Computed values

the gas-phase dissociative ionization e⁻ + CBr3I → CBr3⁺ + I + 2 e⁻
functional: r2SCAN-D4//ωB97X-D3(BJ)
thermodynamic energy threshold E_thr at 0 K: 9.23 eV

4H-silicon carbide, N(i), 4H polytype, charge +2, spin 1/2, about Cs symmetry, nucleus: C with 1 N at 1.27 Å and 2 Si at 1.90 Å, 1.27 Å from the atom with the most spin
functional: HSE06
carbon-13 contact hyperfine coupling: -26.2 MHz
dipolar ¹³C hyperfine coupling constant T (A∥ = a_iso + 2T): 21.1 MHz
∫(ρ↑ − ρ↓) dV over the atom's Voronoi cell: 0.155 electrons
N_s↑ − N_s↓ in the atom's PAW sphere: -0.001 electrons
p-projected spin magnetization within the atom's PAW sphere: 0.085 electrons

reduced-density amorphous InGaZnO4 (ρ = 5.24 g cm⁻³), Zn atom (bonded to 4 O at 1.90 to 2.08 Å), defect-free, quenched sample 7
functional: r2SCAN
remark: such values missed their lab check; a learned potential made the glass; the sign means little, as η is near 1
⁶⁷Zn quadrupolar coupling constant C_Q: -20.0 MHz
EFG asymmetry parameter η: 0.90

gas-phase ion-pair formation e⁻ + AlMe(SiH3) → Al(SiH3)⁺ + CH3⁻ + e⁻
functional: CCSD(T)//ωB97X-D3(BJ)
remark: not checked against measurements
thermodynamic energy threshold E_thr at 0 K: 9.42 eV

sinoite (disilicon dinitride oxide), P(Si), charge -2, spin 1/2, about C1 symmetry, nucleus: N with 2 Si at 1.63 Å, 2.68 Å from the atom with the most spin
functional: r2SCAN on HSE06 geometries
remark: this charge is never the stable one
e²Qq/h (¹⁴N): 0.96 MHz
∫(ρ↑ − ρ↓) dV over the atom's Voronoi cell: 0.087 electrons

aluminum nitride, O(N)-H(i) associate, charge 0, atom: Al with 1 H at 1.69 Å, 3 N at 1.89 to 1.94 Å and 1 O at 2.02 Å, 1.7 Å from the defect
functional: r2SCAN
ground-state partial charge on aluminum from Bader analysis: 2.42 e
Bader charge difference Δq of Al (defective minus pristine crystal): 0.02 e

amorphous In2O3, O atom (neighbours In at 2.10 Å (which has 5 O), In at 2.17 Å (5 O), In at 2.27 Å (5 O), In at 2.39 Å (6 O); 2.72 Å from the defect) at an O vacancy (charge 0; the missing O was bonded to 4 In; nearest metals In at 2.0 Å, In at 2.0 Å, In at 2.4 Å, In at 2.7 Å and In at 4.0 Å)
functional: LAK with a full core hole on r2SCAN geometries
remark: such values missed their lab check; a learned potential made the glass; it may ionize in a larger cell
oxygen K-edge absorption threshold shift ΔE relative to the same atom in the absence of the defect: -0.16 eV
O K-edge absorption centroid shift relative to the same atom without the defect: -0.24 eV

the reaction O2* → 2 O* on Ru/Si-terminated CsCl-type RuSi(110) precovered with 13.4 O per nm², 0.97 nm² cell
functional: optB88-vdW//rev-vdW-DF2
remark: the same calculation in rev-vdW-DF2 missed its lab check on clean surfaces' barriers; the surface itself rearranges; the layer rearranges into a lower form than its reference; the layer has a lower arrangement that the search missed; the layer rearranges into a higher form than its reference, and a lower one may exist; may include a further rebuilding of the surface; the path may rise further; only an estimate, as no saddle converged
reverse barrier height, E_b,rev, from products at infinite separation on the surface: 3.31 eV

a-InGaO (In:Ga = 1:1), O atom (bonded to 2 In and 1 Ga; 3.46 Å from the defect) at an O vacancy holding one H (charge -1; as H on metal; the missing O was bonded to 3 In and 1 Ga; nearest metals Ga at 1.7 Å, In at 1.8 Å, In at 2.5 Å, Ga at 3.6 Å and Ga at 3.7 Å)
functional: HSE06 on r2SCAN geometries
remark: such values missed their lab check; a learned potential made the glass; metals trap two of the electrons, and in HSE06 such forms are almost never as stable as charge +1
C_Q(¹⁷O): 5.63 MHz

α-cristobalite SiO2(101) with 4.9 single silanols per nm², reaction O-SiMe2(NMe2)* + H2O2 → O-SiMe(NMe2)(OMe)* + H2O (oxidant's insertion; following O-H* + SiMe2(NMe2)2 → O-SiMe2(NMe2)* + HNMe2; the grafted Si is bonded to one O of the surface), 1.63 nm² cell
functional: transition-state theory on HSE06-D3(BJ)//r2SCAN+rVV10
remark: not checked against measurements; a structure isn't fully relaxed
log10 of the reaction rate per free site in s⁻¹ from the gas at 1 Torr and 100 °C: -21.9
log10 of the reaction rate per free site in s⁻¹ from the gas at 1 Torr and 200 °C: -16.9
log10 of the reaction rate per free site in s⁻¹ from the gas at 1 Torr and 300 °C: -13.6
log10 of the reaction rate per free site in s⁻¹ from the gas at 1 Torr and 400 °C: -11.3
log₁₀ of the first-order rate constant for reaction from the adsorbed state, in s⁻¹, at 100 °C: -18.6
log₁₀ of the first-order rate constant for reaction from the adsorbed state, in s⁻¹, at 200 °C: -12.0

Ti:ZrO2 in the antipolar Pbca phase, 6.25 cation% Ti, clamped to the polar phase's (001) plane at +1% biaxial strain, in its own lowest orientation, one quasi-random Zr30Ti2O64 cell
functional: HSE06 on r2SCAN+rVV10 geometries
remark: not checked against measurements
calculated bandgap energy (counting any defect levels): 4.6 eV

amorphous TiO2 with an OH density of 4.1 per nm², holding the product of O-H* + MoO2Cl2 → O-MoO2Cl* + HCl, H2 adsorbed, 1.46 nm² cell, gas at 10 Pa
functional: transition-state theory on HSE06-D3(BJ)//r2SCAN+rVV10
remark: not checked against measurements; one patch of a glass that a learned potential made; the precursor's own reaction is doubtful
lg θ_eq for molecular adsorption at 250 °C, with no reactions considered: -6.9

Bi-doped 4H-SiC (P6₃mc, 3.0×10²¹ cm⁻³, 6.25% of C sites substituted), periodic array of neutral dopants, site beside 4 Si (hexagonal), at the undoped r2SCAN lattice, site symmetry 3m, no spin-orbit coupling
functional: r2SCAN
remark: not checked against measurements; another form is close in energy, and other methods may prefer it; the valence band edge is ill-defined
calculated mean energy of the lowest majority-spin impurity band in the gap (above the valence band edge): 0.30 eV
calculated bottom of the lowest majority-spin impurity band in the gap (above the valence band edge): -0.07 eV
calculated top of the lowest majority-spin impurity band in the gap (above the valence band edge): 0.79 eV
occupation of the lowest in-gap majority-spin impurity band: 100 %
share on Bi of the lowest majority-spin impurity band in the gap: 30 %
share on Bi's neighbors of the lowest majority-spin impurity band in the gap: 18 %

TaP (space group I41md), free-standing 0.49 nm diameter [100] nanowire, 4 atoms per repeat, as Ta2P2, 300 K, current along the wire
functional: PBEsol + non-self-consistent spin-orbit coupling on rescaled r2SCAN geometries
remark: not checked against measurements; gapped, so only thermal carriers conduct and the value is very unsure
ballistic conductance: 0.649 G₀
Sharvin conductance per unit area: 0.269 ×10¹⁵ S/m²
conductance per unit cross section relative to bulk in the ballistic limit: 7.51
conductivity ratio σ/σ_bulk assuming equal, constant relaxation times: 3.14

two-atom system of uncharged Si and Sb in free space, lowest electronic state found, classical scattering by the repulsive part of the potential, by centre-of-mass energy
functional: scalar-relativistic ωB97M-V
remark: not checked against measurements; the basis may hold a barely bound electron too tightly
σ_m at 3000 eV: 0.591 Å²

disordered RuO2 layer on Ru(0001), with 3.8 OH per nm² (a model of ruthenium's native oxide) versus amorphous SiO2 with 4.1 OH per nm², initial uptake of tricarbonyl(trimethylenemethane)ruthenium after the inhibitor acetic acid (100 Pa; a full layer wherever it stays), precursor at 10 Pa
functional: transition-state theory on r2SCAN+rVV10 (no better than guessing on published processes)
remark: this method missed its lab check on sticking probabilities; first steps on ideal surfaces, not a film's selectivity; one patch of a glass that a learned potential made; the reference surface relaxed to a lower form; the slab has a lower form; this approach missed its lab check on selectivity; uptake on SiO2 may be too high; uptake on oxidised Ru is rough
log10 of the uptake rate on oxidised Ru over that on SiO2 at 150 °C: 6.7
log10 of the uptake rate on oxidised Ru over that on SiO2 at 250 °C: 5.5

the gas-phase dissociative electron attachment e⁻ + BMe3(AsH3) → BMe2(AsH3) + CH3⁻
functional: ωB97M-V//ωB97X-D3(BJ)
remark: not checked against measurements
thermodynamic energy threshold E_thr at 0 K: 4.06 eV

amorphous InGaZnO_x (In/Ga/Zn molar ratio 1/2/1), In atom (bonded to 6 O; 3.34 Å from the defect) at interstitial H (charge -1; as H on metal; nearest metals Zn at 1.5 Å, Ga at 2.1 Å, In at 3.3 Å, Zn at 3.4 Å and Ga at 3.5 Å)
functional: r2SCAN
remark: such values missed their lab check, which had only other elements; a learned potential made the glass; usually not the lowest form at this charge; includes a lasting rearrangement of the glass
nuclear quadrupole interaction constant C_Q(¹¹⁵In): 179 MHz
EFG asymmetry parameter η: 0.62

W native oxide, modeled as a-WO3 with 4.1 OH/nm², reaction O-H* + HfCl4 → O-HfCl3* + HCl at a full inhibitor layer of acetic acid (bound by AcOH + OH* → C2H3O2* + H2O; 3.4 per nm²), less one molecule per cell,, 1.46 nm² cell
functional: rev-vdW-DF2//r2SCAN+rVV10
remark: not checked against measurements; one patch of a glass that a learned potential made; other bonds change too
ΔE_rxn (separated reactants → separated products): -0.15 eV

carbon (space group #227), Cl(C), charge 0, spin 3/2, about C2v symmetry, nucleus: C with 4 C at 1.52 to 1.55 Å, 2.29 Å from the atom with the most spin, mean of 4 alike
functional: r2SCAN on HSE06 geometries
remark: the ground state is unsure
∫(ρ↑ − ρ↓) dV over the atom's Voronoi cell: 0.028 electrons

reaction Al(acac)* → Al* + acac* on Al-terminated θ-CuAl2(001), acac: acetylacetonate
functional: harmonic transition-state theory on RPBE//rev-vdW-DF2
remark: the surface itself rearranges; DFT didn't follow the whole path
log10 k_fwd (s⁻¹) at 200 °C: 6.6
log10 k_fwd (s⁻¹) at 300 °C: 7.8
log10 k_fwd (s⁻¹) at 400 °C: 8.6
log10 of the reverse rate constant in s⁻¹ at 300 °C, per site at unit coverages: 2.6

rutile SnO2 (space group P42/mnm), N on O's site, charge +3, spin 1, about C1 symmetry, nucleus: N with 1 O at 1.27 Å and 1 Sn at 2.22 Å, part of the defect and with the most spin
functional: PBEsol on HSE06 geometries
remark: this charge is never the stable one
¹⁴N isotropic hyperfine coupling constant: 22.3 MHz
nitrogen-14 anisotropic hyperfine parameter (A∥ − a)/2: -15.8 MHz
e²Qq/h (¹⁴N): 2.07 MHz
∫(ρ↑ − ρ↓) dV over the atom's Voronoi cell: 1.118 electrons

La2IrIn8 (space group #123), r2SCAN structure
functional: r2SCAN + Boltzmann transport with a constant mean free path
remark: this method missed its lab check; so anisotropic that a polycrystal's value can lie far from the mean
Hall carrier density at 295 K from the absolute value of the average Hall coefficient: 1.85 ×10²² cm⁻³
carrier Hall mobility normalised to a mean free path of 1 nm at 295 K: 1.87 cm2/V·s

the aqueous cleavage of the Si-N bond of Si(NHSiH3)2(OH)-NHSiH3 (a cluster model of silicon nitride) by NH2O⁻, 3 further explicit waters, etchant at 1 mol/L, associative path
functional: LC-ωPBE-D3(BJ)/SMD//B3LYP-D4
remark: this method missed its lab check; the change with temperature is unreliable; ωB97M-V's Si-N barriers are far below those from measured etch rates
lg(k/s⁻¹) per bond from Eyring theory at 80 °C and c(etchant) = 1 mol/L: 4.1